First-principles data

crystal & space group & method & remark & result \\
\hline
Ca2PdPt & P4/mmm & r2SCAN meta-GGA & - & elastic tensor component C11 111 GPa; elastic tensor component C12 43.9 GPa; elastic tensor component C13 57.6 GPa; elastic tensor component C33 98.2 GPa; elastic tensor component C44 33.4 GPa; elastic tensor component C66 17.5 GPa \\
C8H2CdCl2O4 & P21/c & r2SCAN+rVV10 & - & elastic tensor component C11 36.4 GPa; elastic tensor component C12 12.7 GPa; elastic tensor component C13 13.6 GPa; elastic tensor component C22 31.1 GPa; elastic tensor component C23 10.1 GPa; elastic tensor component C33 22.4 GPa \\
Er2 Mg1 & I4/mmm & r2SCAN meta-GGA & - & elastic tensor component C11 73.7 GPa; elastic tensor component C12 23.3 GPa; elastic tensor component C13 38.9 GPa; elastic tensor component C33 50.6 GPa; elastic tensor component C44 47.1 GPa; elastic tensor component C66 29.8 GPa \\
Cd3BeO4 & Pmn21 & r2SCAN meta-GGA & - & elastic tensor component C44 30.0 GPa; elastic tensor component C55 32.5 GPa; elastic tensor component C66 23.4 GPa \\
Ag2 S4 Sn1 Ti1 & Pmn2_1 & r2SCAN meta-GGA & - & elastic tensor component C44 2.6 GPa; elastic tensor component C55 8.1 GPa; elastic tensor component C66 10.5 GPa \\
Os1 P1 Zr1 & Pnma & r2SCAN meta-GGA & - & elastic tensor component C11 379 GPa; elastic tensor component C12 171 GPa; elastic tensor component C13 157 GPa; elastic tensor component C22 364 GPa; elastic tensor component C23 174 GPa; elastic tensor component C33 428 GPa \\
C14H14CdO8 & P-1 & r2SCAN+rVV10 & - & elastic tensor component C11 46.7 GPa; elastic tensor component C12 15.8 GPa; elastic tensor component C13 21.0 GPa; elastic tensor component C22 28.2 GPa; elastic tensor component C23 26.5 GPa; elastic tensor component C33 56.4 GPa \\
cubic ZrH2 & - & r2SCAN meta-GGA & elastically unstable & elastic tensor component C11 101 GPa; elastic tensor component C12 159 GPa; elastic tensor component C44 -35.2 GPa \\
As1 La6 P3 S2 & C2/m & r2SCAN+rVV10 & - & elastic tensor component C44 77.2 GPa; elastic tensor component C55 39.7 GPa; elastic tensor component C66 35.2 GPa; elastic tensor component C15 19.6 GPa; elastic tensor component C25 -10.3 GPa; elastic tensor component C35 -8.3 GPa \\
Ag2 Ir1 Y8 & C2/m & r2SCAN meta-GGA & - & elastic tensor component C11 90.5 GPa; elastic tensor component C12 37.2 GPa; elastic tensor component C13 47.1 GPa; elastic tensor component C22 95.8 GPa; elastic tensor component C23 39.1 GPa; elastic tensor component C33 91.7 GPa \\
Co1 Y3 Zn1 & P-1 & r2SCAN meta-GGA & - & elastic tensor component C44 26.0 GPa; elastic tensor component C55 11.5 GPa; elastic tensor component C66 25.8 GPa; elastic tensor component C14 2.1 GPa; elastic tensor component C15 9.1 GPa; elastic tensor component C16 9.9 GPa \\
Ca2 Si6 Sr1 & C2/m & r2SCAN meta-GGA & - & elastic tensor component C11 117 GPa; elastic tensor component C12 20.1 GPa; elastic tensor component C13 35.0 GPa; elastic tensor component C22 143 GPa; elastic tensor component C23 68.7 GPa; elastic tensor component C33 98.5 GPa \\
Ca2Au3Sb & Pmm2 & r2SCAN meta-GGA & - & elastic tensor component C11 61.0 GPa; elastic tensor component C12 37.8 GPa; elastic tensor component C13 38.2 GPa; elastic tensor component C22 139 GPa; elastic tensor component C23 79.3 GPa; elastic tensor component C33 122 GPa \\
B1 Mg1 N1 Ni1 & P4/nmm & r2SCAN meta-GGA & - & elastic tensor component C11 243 GPa; elastic tensor component C12 125 GPa; elastic tensor component C13 117 GPa; elastic tensor component C33 327 GPa; elastic tensor component C44 95.2 GPa; elastic tensor component C66 123 GPa \\
monocarboaluminate (Ca4Al2(CO3)(OH)12·5H2O) & - & r2SCAN+rVV10 & - & elastic tensor component C24 -0.2 GPa; elastic tensor component C25 3.4 GPa; elastic tensor component C26 -2.2 GPa; elastic tensor component C34 -14.9 GPa; elastic tensor component C35 -4.0 GPa; elastic tensor component C36 -4.0 GPa \\
Ca2 Pd1 Sn3 & Cm & r2SCAN meta-GGA & - & elastic tensor component C44 27.0 GPa; elastic tensor component C55 26.9 GPa; elastic tensor component C66 27.5 GPa; elastic tensor component C15 4.4 GPa; elastic tensor component C25 11.3 GPa; elastic tensor component C35 4.3 GPa \\
As2 Cr2 Eu1 & I4/mmm & r2SCAN meta-GGA & - & elastic tensor component C11 110 GPa; elastic tensor component C12 36.9 GPa; elastic tensor component C13 43.8 GPa; elastic tensor component C33 87.0 GPa; elastic tensor component C44 30.8 GPa; elastic tensor component C66 35.4 GPa \\
Mg1 Rh3 Sc2 & P4/mmm & r2SCAN meta-GGA & - & elastic tensor component C11 241 GPa; elastic tensor component C12 95.7 GPa; elastic tensor component C13 89.5 GPa; elastic tensor component C33 236 GPa; elastic tensor component C44 60.0 GPa; elastic tensor component C66 66.6 GPa \\
AuPF6 & Fm-3m & r2SCAN meta-GGA & elastically unstable & elastic tensor component C11 33.9 GPa; elastic tensor component C12 29.9 GPa; elastic tensor component C44 -0.9 GPa \\
Cu1 O14 S2 Te2 Tm2 & P-1 & r2SCAN meta-GGA & - & elastic tensor component C11 139 GPa; elastic tensor component C12 26.6 GPa; elastic tensor component C13 42.4 GPa; elastic tensor component C22 115 GPa; elastic tensor component C23 43.0 GPa; elastic tensor component C33 93.4 GPa \\
Hf4 Sc1 Ti1 & C2 & r2SCAN meta-GGA & - & elastic tensor component C11 170 GPa; elastic tensor component C12 61.7 GPa; elastic tensor component C13 62.9 GPa; elastic tensor component C22 176 GPa; elastic tensor component C23 59.6 GPa; elastic tensor component C33 182 GPa \\
Al5 Y3 & Cmcm & r2SCAN meta-GGA & - & elastic tensor component C11 124 GPa; elastic tensor component C12 43.3 GPa; elastic tensor component C13 48.4 GPa; elastic tensor component C22 133 GPa; elastic tensor component C23 37.6 GPa; elastic tensor component C33 121 GPa \\
VCoRhPt & Pmmm & r2SCAN meta-GGA & - & elastic tensor component C44 190 GPa; elastic tensor component C55 166 GPa; elastic tensor component C66 147 GPa \\
YAlO3 & Pnma & r2SCAN meta-GGA & - & elastic tensor component C44 147 GPa; elastic tensor component C55 106 GPa; elastic tensor component C66 170 GPa \\